Computed values

Cu2Ni3Se8 (space group R-3m) by Meep, on r²SCAN => wire-grid extinction ratio at 193 nm 30.6 dB, wire-grid transmittance at 193 nm 29 %
(0001) CaHg2 surface (space group P6/mmm) by r2SCAN meta-GGA => surface energy 0.67 J/m²
Zr3MnOs2 (space group P-3m1) by r2SCAN meta-GGA => largest atomic moment 3.84 μB, magnetisation 0.00 T, size of the spin polarisation at Fermi level 0.00 %, lead of parallel spins over the best other order -6 meV per magnetic atom
KUO3 (space group Pm-3m) by r²SCAN+U => shear modulus 72 GPa
ordered Mg0.5Cd0.5Te (space group P-4m2) by HSEsol => theoretical band gap 2.29 eV
BaCa2(AsO4)2 (space group R-3m) by HSE06 hybrid DFT => energy of formation -2.30 eV per atom
AgMg2InS4 (space group Pmn2_1) by r²SCAN+rVV10 => density 3.55 g/cm³, energy above competing phases 28 meV/atom, cohesive energy 3.82 eV/atom
CdGaON (space group Pca21) by r2SCAN meta-GGA => energy of formation -0.92 eV per atom
CaCu2V2O8 (space group P2_1/c) by r²SCAN+U => energy of formation -2.10 eV per atom
hexagonal Al4SiC4 by AMSET without the carriers' screening of phonons (r²SCAN's bands fitted to HSE06's, with spin-orbit coupling) => mobility of holes at 900 K by AMSET 3 cm²/(V s), peak power factor with holes at 900 K by AMSET 12.2 μW/(cm K²), Seebeck coefficient with 10¹⁹ holes per cm³ at 900 K by AMSET 546 μV/K, peak figure of merit with holes at 900 K for an assumed lattice 0.72, mobility of holes at 900 K by AMSET along the second-best axis 5 cm²/(V s), rate at which polar phonons scatter holes in the pure crystal at 900 K 216.5 per ps
Ta2Se (space group P4/nmm) by r²SCAN+rVV10, from the optical spectrum => plasma energy of the free electrons 2.88 eV
Y3ZrPd12 (space group P4/mmm) by r2SCAN meta-GGA => shear modulus 66 GPa, Young's modulus 173 GPa
CaPdBi2 (space group P4/nmm) by r²SCAN, with independent particles => film's extinction coefficient k at 248 nm 1.90, film's refractive index n at 248 nm 1.57
Sc3HfO (space group Pm-3m) by DFT (PBEsol) => density 6.20 g/cm³, energy above competing phases 120 meV/atom, states at Fermi level 1.41 per eV per atom
Li3Al2CrO6 (space group C2/m) by Boltzmann equation in r²SCAN+U (remark: without scattering by spins) => ratio of the best direction's lattice thermal conductivity to the worst's at 300 K by the Boltzmann equation in r2SCAN+U 2.38, lattice thermal conductivity in r2SCAN+U at 300 K in the worst direction 7.70 W/(m K), mean lattice thermal conductivity at 300 K by the Boltzmann equation in r2SCAN+U 14.36 W/(m K)
YCu4Hg (space group F-43m) by Meep, on r²SCAN => wire-grid extinction ratio at 365 nm 24.3 dB, wire-grid transmittance at 365 nm 66 %